Computed values

Within PBEsol on HSE06 geometries, a Tc-on-Si substitution in zinc-blende SiGe [F-43m] (an ordered alloy, charge 0, spin 1/2, about D2d symmetry, nucleus: Tc with 4 Ge at 2.42 to 2.43 Å, part of the defect and with the most spin) (remark: transition-metal guests' couplings missed their lab check; another electronic state than HSE06's; not a gapped ground state in this method; the orbital term is left out, and may be large) is found to have an isotropic ⁹⁹Tc hyperfine coupling a of -34.1 MHz and an axial ⁹⁹Tc hyperfine coupling b (A∥ = a + 2b) of 31.0 MHz.